Computed values

Task: estimate the rev-vdW-DF2 result for Ga2Al3B3P8 in P-6m2.
Answer: DOS near EF (about ±0.4 eV) 0.343 states/eV per atom

Q: What does r2SCAN give for Cu6SnO8 in Fm-3m (P = 1.5 GPa)?
A: The DOS near EF (about ±0.4 eV) is 0.429 states/eV per atom.

Q: What does PBEsol give for Ti9Hg3CN2 in P-3m1?
A: The DOS near EF (about ±0.4 eV) is 0.816 states/eV per atom.

Task: estimate the rev-vdW-DF2 result for Hf2Zr3Se4Te6 in Cm (-4.5% strain along the [100] axis, no transverse cell relaxation).
Answer: DOS near EF (about ±0.4 eV) 0.299 states/eV per atom, strain energy Es 14.18 meV per atom and longitudinal stress in uniaxial tension (+) or compression (−) -3.832 GPa

Q: What does PBEsol give for Zr3Ti3C2N4 in Pmm2 (+2.4% uniaxial strain along [010])?
A: The DOS near EF (about ±0.4 eV) is 0.339 states/eV per atom, the strain energy Es is 9.133 meV per atom and the longitudinal stress in uniaxial tension (+) or compression (−) is 10.84 GPa.

Q: What does PBEsol give for BaCoC2O6 in R-3m (AFM, alternating (0001) planes)?
A: The DOS near EF (about ±0.4 eV) is 0.329 states/eV per atom, the largest on-site spin moment is 2.537 Bohr magnetons and the energy relative to the ferromagnetically initialized state is 0.68 meV per Co atom.

Q: What does r2SCAN give for RuIr2Co in Pmmm (up-up-down spin configuration)?
A: The DOS near EF (about ±0.4 eV) is 0.995 states/eV per atom, the spin polarisation near the Fermi level is -8.15 % and the largest on-site spin moment is 1.818 Bohr magnetons.

Task: estimate the HSE06 result for Co2Ag2CuRu in C2/m.
Answer: DOS near EF (about ±0.4 eV) 0.342 states/eV per atom, spin polarisation near the Fermi level -28.22 % and largest on-site spin moment 2.268 Bohr magnetons

Q: What does rev-vdW-DF2 give for SnV2S6 in C2/m (FM ordering) (remark: doubtful: the average over energy may be far from the value at the Fermi level itself, and can even change the other way)?
A: The DOS near EF (about ±0.4 eV) is 0.532 states/eV per atom.

Q: What does PBEsol give for Sc6GeTe3Se2 in C2/m (lattice parameters set to Y6GeTe3Se2 values)?
A: The DOS near EF (about ±0.4 eV) is 0.628 states/eV per atom, the VRH shear modulus G is 28.87 GPa, the Young's modulus (Voigt–Reuss–Hill average) is 68.16 GPa, the νH is 0.181, the speed of sound (longitudinal, polycrystalline) is 3.959 km s⁻¹ and the polycrystalline transverse sound velocity is 2.472 km s⁻¹.

Q: What does TM give for Ni10CuPd in P-6m2?
A: The DOS near EF (about ±0.4 eV) is 1.468 states/eV per atom, the spin polarisation near the Fermi level is -71.69 % and the largest on-site spin moment is 0.738 Bohr magnetons.

Task: estimate the r2SCAN result for Bi2Sn3P6 in R3m.
Answer: DOS near EF (about ±0.4 eV) 0.253 states/eV per atom

Task: estimate the r2SCAN result for Co4IrNiAl6 in P4mm (remark: doubtful).
Answer: DOS near EF (about ±0.4 eV) 0.317 states/eV per atom, spin polarisation near the Fermi level 22.14 % and largest on-site spin moment 0.768 Bohr magnetons

Task: estimate the r2SCAN result for indium antimonide in Cmcm ((100)-plane biaxial strain: +2%).
Answer: DOS near EF (about ±0.4 eV) 0.385 states/eV per atom and mean in-plane stress (negative in compression) 1.596 GPa

Q: What does PBEsol give for ordered BaSn0.75Ge2.25 in Cm (-1.6% strain applied along the [001] axis)?
A: The DOS near EF (about ±0.4 eV) is 0.428 states/eV per atom, the strain energy Es is 1.512 meV per atom and the longitudinal stress in uniaxial tension (+) or compression (−) is -1.251 GPa.

Task: estimate the HSEsol result for Pd3Fe7 in C2/m (spin-unpolarized).
Answer: DOS near EF (about ±0.4 eV) 0.772 states/eV per atom

Q: What does r2SCAN give for MnAu5 in Pmmn?
A: The DOS near EF (about ±0.4 eV) is 0.305 states/eV per atom, the spin polarisation near the Fermi level is -21.13 % and the largest on-site spin moment is 4.230 Bohr magnetons.

Task: estimate the AM05 result for Ni8AuInSn2 in P3m1 (P = 4 GPa).
Answer: DOS near EF (about ±0.4 eV) 0.909 states/eV per atom

Q: What does PBEsol give for Ag2CuAsSe4 in Aem2?
A: The DOS near EF (about ±0.4 eV) is 0.512 states/eV per atom and the ΔE relative to the I-4 configuration is 46.20 meV per atom.

Task: estimate the rMS-RPBEl result for Zr3Ge4 in Cmcm ((100)-plane biaxial strain: +2%).
Answer: DOS near EF (about ±0.4 eV) 0.421 states/eV per atom

Q: What does MS-B86bl give for In2FeCo9N3 in P-3m1?
A: The DOS near EF (about ±0.4 eV) is 0.506 states/eV per atom, the spin polarisation near the Fermi level is -57.55 % and the largest on-site spin moment is 3.287 Bohr magnetons.

Q: What does r2SCAN+rVV10 give for FeCoAl2 in I4/mmm?
A: The DOS near EF (about ±0.4 eV) is 0.882 states/eV per atom and the E_rel (reference: P4/mmm ordering, 33% unlike pairs) is -0.188 meV per atom.

Task: estimate the r2SCAN result for VNiBi in P63/mmc (remark: not the ground state).
Answer: DOS near EF (about ±0.4 eV) 0.806 states/eV per atom, spin polarisation near the Fermi level 37.65 % and largest on-site spin moment 2.697 Bohr magnetons

Q: What does HSE06 give for WRh in Pmma?
A: The DOS near EF (about ±0.4 eV) is 0.417 states/eV per atom, the VRH shear modulus G is 173.1 GPa, the Young's modulus (Voigt–Reuss–Hill average) is 442.2 GPa, the νH is 0.277, the speed of sound (longitudinal, polycrystalline) is 5.838 km s⁻¹ and the polycrystalline transverse sound velocity is 3.241 km s⁻¹.